## amorphous In-Ga-O with In:Ga = 3:1, In atom (bonded to 6 O at 2.10 to 2.28 Å), defect-free, quenched sample 5
HSE06 on r2SCAN geometries results
remark: such values missed their lab check, which had only other elements; a learned potential made the glass
C_Q(¹¹⁵In): -203 MHz